Simulation summary

DFT-HSE06 predicts that a vanadium dopant on a silicon site in Na2CdSiSe4 (space group I-4) (1/4 substitution) has a calculated largest gap near E_F of 1.908 eV, a calculated energy gap between occupied and unoccupied states of 1.908 eV, a net spin magnetic moment per cell of 1 μB and a maximum site-projected spin moment of 1.143 μB.